Computed values

| compound | space group | method | formation energy per atom [eV/atom] |
|---|---|---|---|
| trigonal Hg2Au2YMg | P-3m1 | GGA-PBEsol | -0.5 |
| KH2I | Pmmn | r²SCAN | -0.9 |
| VNi2Al | Fm-3m | r²SCAN | -0.4 |
| tetragonal InPt2Mg | I4/mmm | TPSS | -0.7 |
| tetragonal NiRu3Si2 | P-4m2 | r²SCAN | -0.2 |
| Sc2Au4ZnGa | P4/mmm | r²SCAN | -0.6 |
| rhombohedral CuMg2Sr | R3m | r²SCAN+SOC | 0.0 |
| monoclinic NbTa2Se6H3 | Cm | SevenNet-0+D3(BJ) (machine-learned potential) | -0.7 |